Computed values

According to r2SCAN molecular dynamics, one impact of a neutral 50 eV Xe atom on p(2×2) asymmetric-dimer model of clean Si(100) (incident along the normal, on a line that passes 1.79 Å from Si at the top and 0.84 Å from Si 1.4 Å below the top, slab at 0 K, at the moment of the greatest force on the projectile) (remark: one trajectory, not a mean) has a force on the projectile of 19.0 eV/Å, a distance from the projectile to the nearest Si atom of 1.98 Å, a depth of the projectile (below the host's highest atom, negative above it) of 0.14 Å and a kinetic energy of the projectile of 31.74 eV. According to r2SCAN molecular dynamics, one impact of a neutral 50 eV Ne atom on fluorinated monoclinic HfO2(-111), with 18.3 F per nm² (incident along the normal, on a line that passes 1.14 Å from F 1.0 Å above the top and 1.30 Å from Hf 0.5 Å below the top, slab at 0 K, at the moment of the greatest force on the projectile) (remark: one trajectory, not a mean) has a force on the projectile of 43.8 eV/Å, a distance from the projectile to the nearest O atom of 1.29 Å, a depth of the projectile (below the host's highest atom, negative above it) of 1.23 Å and a kinetic energy of the projectile of 15.08 eV. At the r2SCAN molecular dynamics level, one impact of a neutral 50 eV Ar atom on β-Si3N4(0001) with 6.0 NH2 and 6.0 NH groups per nm², Cl-substituted at 6.0 NH2 sites per nm² (incident along the normal, on a line that passes 0.08 Å from H 0.7 Å above the top and 0.49 Å from N 0.1 Å below the top, slab at 0 K, at the moment of the greatest force on the projectile) (remark: one trajectory, not a mean) shows a force on the projectile of 25.3 eV/Å, a distance from the projectile to the nearest N atom of 1.61 Å, a depth of the projectile (below the host's highest atom, negative above it) of -0.84 Å and a kinetic energy of the projectile of 20.37 eV. At the r2SCAN molecular dynamics level, one impact of a neutral 15 eV Ar atom on GaN (0001) bearing three Cl atoms for each four Ga atoms of the top layer (incident along the normal, aimed at a point 0.1 Å from the highest atom, which is Cl, on a line that passes 0.13 Å from Cl 2.1 Å above the top and 0.40 Å from Ga at the top, slab at 0 K, at the moment of the greatest force on the projectile) (remark: one trajectory, not a mean) shows a force on the projectile of 22.5 eV/Å, a distance from the projectile to the nearest Cl atom of 1.78 Å and a depth of the projectile (below the host's highest atom, negative above it) of -3.63 Å.